Computed values

Formula, Symmetry, Case, Theory, Remark, ΔE_sub [eV]
tetragonal CuTiZr, P4/nmm, "vanadium-for-titanium substitution, 1 in 8", PET-OMat-S (machine-learned potential), -, 0.50
triclinic BiSe₂, P-1, "tin-for-bismuth substitution (Sn_Bi), 1 in 12", rVV10, -, 0.23
fluorite-type AuIn₂, -, "bismuth-for-indium substitution (Bi_In), 1 in 16", vdW-DF-C09, doubtful: it includes the strain energy of another functional's geometry, 0.45
tetragonal Ge₇Sn₅, P-4m2, "indium-for-germanium substitution (In_Ge) (site 4 of 4), 1 in 14", optB88-vdW, -, 0.34
β-BaF₆Zr, -, "chlorine-for-fluorine substitution (Cl_F) (3-fold site), 1 in 24", vdW-DF3-opt2, doubtful: it includes the strain energy of another functional's geometry, 2.70
beta-AuTi₃, Pm-3n, "nickel-for-titanium substitution (Ni_Ti), 1 in 24", rev-vdW-DF2, doubtful: it includes the strain energy of another functional's geometry, 0.26
Al2BP2As, P3m1, "Se substituting for P (next to 1 B), 1 in 18", rSCAN, doubtful: it includes the strain energy of another functional's geometry, 1.00
In6P2AsSb3, Pm, "Bi substituting for Sb (site 3 of 3), 1 in 6", LDA, doubtful: it includes the strain energy of another functional's geometry, 0.39
monoclinic AlAs₃GaIn, C2, "tin-for-arsenic substitution (Sn_As) (next to 1 Al, 1 Ga and 2 In), 1 in 18", r2SCAN, -, 1.96
tetragonal Cu₂LaMg₆, P4/mmm, "gold-for-magnesium substitution (Au_Mg) (site 2 of 3), 1 in 24", PET-OMat-S (machine-learned potential), -, -1.33
trigonal Ca₉O₂Sn₃, P-3m1, "cadmium-for-calcium substitution (Cd_Ca) (14-fold site), 1 in 18", SevenNet-0 (machine-learned potential), -, 1.34
tetragonal As₅In₈N₃, I-4m2, "silicon-for-arsenic substitution (Si_As) (site 1 of 2), 1 in 10", HSE06, -, 1.71
orthorhombic Cr₃Mo₄, Cmmm, "lead-for-molybdenum substitution (Pb_Mo) (14-fold site), 1 in 16", r2SCAN+SOC, doubtful: it includes the strain energy of another functional's geometry, 2.00
triclinic AlAsIn₆P₆, P1, "selenium-for-phosphorus substitution (Se_P) (site 4 of 6), 1 in 12", PBEsol, doubtful, 0.25
hexagonal Mn₅Si₃, P6₃/mcm, "iron-for-manganese substitution (Fe_Mn) (15-fold site), 1 in 20", PBEsol, -, 0.06
L12 Ni₃Pt, Pm-3m, "aluminum-for-nickel substitution (Al_Ni), 1 in 24", PET-OMat-S (machine-learned potential), -, -1.86